Within RPBE ΔSCF on r2SCAN+rVV10 geometries, an O atom (in C5CrO5; bonded to Cr, and to 2 Al and Ni of the surface) of reacted Cr(CO)6 (split into C5CrO5 (on Al and Ni) and CO (on Ni)) on clean (110) surface of NiAl (surface coverage 1.08 nm⁻²) (remark: not checked against measurements; other products may be lower) is found to have a core-level O 1s binding-energy shift (relative to O bonded to C in gaseous Cr(CO)6, after adding the adsorbate-free surface's work function) of -5.01 eV. the reaction of adsorbed NH3 with adsorbed Br to form adsorbed NH2 and adsorbed HBr on the Si-terminated (112) surface of MoSi2 in the tetragonal structure was studied in harmonic transition-state theory on r2SCAN+rVV10//rev-vdW-DF2 (remark: the same calculation in rev-vdW-DF2 missed its lab check on barriers; a lower minimum lies just before the saddle), where its log10 of the forward rate constant in s⁻¹ (200 °C, per site at unit coverages) equals 0.5, its log10 of the forward rate constant in s⁻¹ (300 °C, per site at unit coverages) equals 2.8 and its log10 of the forward rate constant in s⁻¹ (400 °C, per site at unit coverages) equals 4.4. Within RPBE//rev-vdW-DF2, adsorbed CH3CH(CH3)NCHCHNC(CH2)CH3 on Al/Co-terminated CoAl(110) (remark: the same calculation in rev-vdW-DF2 missed its lab check) is found to have an adsorption energy (negative if bound) of -1.39 eV and a formation energy (against CH4(g), NH3(g) and H2(g)) of 9.45 eV. Within LC-ωPBE-D3(BJ)/SMD//B3LYP-D4, the wet-etch step in which aqueous H2F3⁻ breaks the Si-H bond of the silicon model cluster SiH(SiH3)2-H (3 additional explicit water molecules, 1 M etchant, associative mechanism) (remark: this method missed its lab check) is found to have a Gibbs energy barrier at 25 °C (largest rise from the reactants or any minimum reached first) of 83.5 kJ/mol and a log10 of the Eyring rate per bond in s⁻¹ (25 °C, 1 mol/L of etchant) of -1.8. initially bare NiSi(010), in the setting Pnma, whose b is the shortest axis, after adsorbing 10.6 I per nm² (1.13 nm² cell) was studied in r2SCAN+rVV10 (remark: a rebuilt layer, which a real surface needn't reach; the starting surface has a lower form), where its work function equals 4.89 eV and its change in work function from the unmodified surface equals 0.11 eV. Within r²SCAN, a Ga atom (bonded to 4 O at 1.80 to 1.91 Å) (the lower in coupling of 2 such) in a-InGaZnO4 (cooling rate 270 K/ps) (defect-free quenched configuration #1) (remark: such values missed their lab check; a learned potential made the glass; the sign means little, as η is near 1) is found to have a quadrupole coupling C_Q of ⁷¹Ga of -17.7 MHz and a field-gradient asymmetry η of 0.95. gaseous SnMe2Br⁺ (cation of: bromodimethyltin) was studied in ωB97M-V//ωB97X-D3(BJ), where its ground-state spin multiplicity equals 1. An ordered monolayer of the carboxylic acid C19H38O2 (R-COOH → RCOO* + ½ H2, R = octadecyl) on bare (100)-oriented copper surface (areal density 3.94 nm⁻², 1-molecule supercell) was studied in rev-vdW-DF2, where its number of gauche bonds in the tails equals 0 per cell, its mean number of bonds to the surface equals 3 per molecule and its mean bond length from the molecule's O to the surface's Cu equals 2.07 Å. one Ru atom on free-standing graphene with a four-atom vacancy (one C plus its three nearest neighbours removed) whose 6 rim atoms each carry one H (landing site, 74 atoms in the sheet supercell) was studied in r2SCAN+rVV10, where its work function (on the atom's side) equals 4.00 eV. antipolar o-HfO2 (Pbca) with 3.12% of cation sites occupied by Y and 3.12% by Nb (relaxed lattice parameters and positions (zero stress), one Hf30YNbO64 SQS, no configurational averaging) was studied in HSE06 on r2SCAN+rVV10 geometries (remark: not checked against measurements), where its energy relative to the polar Pca21 phase equals -12.9 meV per formula unit. An O vacancy (charge +1; the missing O was bonded to 4 Zn; nearest metals Zn at 1.8 Å, Zn at 1.8 Å, Zn at 1.9 Å, Zn at 2.1 Å and Ga at 3.4 Å) in a-In–Ga–Zn–O with cation ratio In:Ga:Zn = 5:1:6 was studied in LAK on r2SCAN geometries (remark: not checked against measurements; a learned potential made the glass; it may ionize in a larger cell; this form is never the stable one in HSE06), where its standard deviation of the whole ESR pattern from In, Ga and H hyperfine splittings equals 16.1 mT, its standard deviation of the whole ESR pattern from In, Ga and H hyperfine splittings (without the nucleus that adds most) equals 12.6 mT and its participation ratio of the spin (as a share of a cell of about 160 atoms) equals 0.089. Within r2SCAN-D4/SMD//B3LYP-D4, Sn–O bond cleavage in Sn(OH)3-OSn(OH)3 (a cluster model of SnO2) by HF2⁻ in aqueous solution (no further explicit waters, etchant at 1 mol/L, a path on which the metal first binds the new group) (remark: this method missed its lab check; includes the metal's uptake of water; the metal may hold too few waters; with so few waters the separated reactants lie too high, so the etchant seems too reactive; forms with a further bridge, which can be much lower, were left out) is found to have a Gibbs energy of the reactant complex relative to the separated reactants (25 °C) of -25.4 kJ/mol, a Gibbs energy of the first transition state relative to the separated reactants (Sn-F forms and H transfer, 25 °C) of -17.5 kJ/mol, a Gibbs energy of the intermediate relative to the separated reactants (with the bond whole and a new group other than water on the metal, 25 °C) of -69.4 kJ/mol, a Gibbs energy of the second transition state relative to the separated reactants (Sn-O breaks and H transfer, 25 °C) of 2.8 kJ/mol and a Gibbs energy of the product complex relative to the separated reactants (25 °C) of -82.7 kJ/mol.